First-principles data

According to r²SCAN, AgAlV [P4/nmm] has an electronic DOS at the Fermi energy of 0.41 per eV per atom.

According to r²SCAN, BPd6Sc2 [P4/mmm] has an electronic DOS at the Fermi energy of 0.46 per eV per atom.

According to r²SCAN, Cu7Ga5Zr [Imm2] has an electronic DOS at the Fermi energy of 0.27 per eV per atom.

According to r²SCAN, Ru2ScSi [P4/mmm] has an electronic DOS at the Fermi energy of 0.44 per eV per atom.

At the r²SCAN level, Ni3P3Zr2 [Pnma] shows an electronic DOS at the Fermi energy of 0.47 per eV per atom.

According to r²SCAN, CSc2 [P63/mmc] has an electronic DOS at the Fermi energy of 0.45 per eV per atom.

According to r²SCAN, Ca4AuSnN2 [Amm2] has an electronic DOS at the Fermi energy of 0.21 per eV per atom.

According to r²SCAN, AgCa2Ir3Sn4 [P-4m2] has an electronic DOS at the Fermi energy of 0.55 per eV per atom.

At the r²SCAN level, Hf3Zr3GaBi2 [P-62m] shows an electronic DOS at the Fermi energy of 0.30 per eV per atom.

According to r²SCAN, PtSn [Pnma] has an electronic DOS at the Fermi energy of 0.22 per eV per atom.

At the r²SCAN level, Cu3Mg2Pt [R-3m] shows an electronic DOS at the Fermi energy of 0.26 per eV per atom.

At the r2SCAN+rVV10 level, HSe2Te [C2/m] shows an electronic DOS at the Fermi energy of 0.20 per eV per atom.

According to r²SCAN, Zr4AlC2Se [P-6m2] has an electronic DOS at the Fermi energy of 0.20 per eV per atom.

At the r²SCAN level, InMg2Rh5Si2 [P4/mbm] shows an electronic DOS at the Fermi energy of 0.29 per eV per atom.

At the r²SCAN level, Pd14TaZr [P4/mmm] shows an electronic DOS at the Fermi energy of 0.80 per eV per atom.

According to r²SCAN, Al9Ba2Ir3 [C2/c] has an electronic DOS at the Fermi energy of 0.34 per eV per atom.

According to r²SCAN, Sn5Sr5Zn2 [C2/m] has an electronic DOS at the Fermi energy of 0.36 per eV per atom.

At the r²SCAN level, Co2Si4Zr3 [C2/m] shows an electronic DOS at the Fermi energy of 0.30 per eV per atom.

According to r2SCAN+rVV10, ClHPaSe [R3m] has an electronic DOS at the Fermi energy of 0.43 per eV per atom.

According to r²SCAN, Cu2InLa8 [C2/m] has an electronic DOS at the Fermi energy of 0.80 per eV per atom.

At the r²SCAN level, MgNb2Rh2 [P4/mbm] shows an electronic DOS at the Fermi energy of 0.68 per eV per atom.

According to r²SCAN, Al4Ga4Mg3 [Immm] has an electronic DOS at the Fermi energy of 0.31 per eV per atom.

At the r²SCAN level, Eu2HN [R-3m] shows an electronic DOS at the Fermi energy of 0.81 per eV per atom.

According to r²SCAN, Nb5Pt3O [P63/mcm] has an electronic DOS at the Fermi energy of 0.74 per eV per atom.

At the r²SCAN level, Ag2NiPd8 [C2/m] shows an electronic DOS at the Fermi energy of 0.83 per eV per atom.

At the r²SCAN level, Sr3Ga2Si4 [C2/m] shows an electronic DOS at the Fermi energy of 0.10 per eV per atom.

At the r²SCAN level, CoCrPt2 [I4/mmm] shows an electronic DOS at the Fermi energy of 0.87 per eV per atom.

At the r²SCAN level, IrRhY [Imma] shows an electronic DOS at the Fermi energy of 0.49 per eV per atom.

According to r²SCAN, LaPPd [I41md] has an electronic DOS at the Fermi energy of 0.35 per eV per atom.

At the r²SCAN level, CuIr3Rh2 [C2/c] shows an electronic DOS at the Fermi energy of 1.16 per eV per atom.

At the r²SCAN level, Ge2Mn13 [P-1] shows an electronic DOS at the Fermi energy of 0.52 per eV per atom.

At the r²SCAN level, ordered Ba0.5Sr0.5Hg2 [P6/mmm] shows an electronic DOS at the Fermi energy of 0.73 per eV per atom.